DFT results

| Crystal | Case | Functional | Largest atomic displacement in the host lattice caused by all the cell's hydrogen atoms together [Å] | Substrate distortion energy E_dist per cell from all hydrogen atoms combined [eV] |
|---|---|---|---|---|
| transition state for diffusion of H into the stepped Rh(211) surface | the most weakly bound atom of an adsorbed layer of 9.9 H atoms/nm² (7 per cell), with the others left on the surface, between its most stable site up to 2.15 Å deep and that 2.15 to 4.3 Å deep | rev-vdW-DF2 | 0.14 | 0.40 |